DFT results

1. Tl₂ZrBr₆ (thallium zirconium bromide) (C2/m): HSE06 hybrid DFT volume 35.5 Å³/atom
2. GeSi₂O₆ (C2/c), vanadium on the Ge site, 1/4 substitution: r2SCAN meta-GGA lattice constant a 10.64 Å, lattice constant b 11.09 Å, lattice constant c 5.104 Å, mean distance from the doped site to its 4 nearest neighbours 1.779 Å, change in volume per atom 1.543 %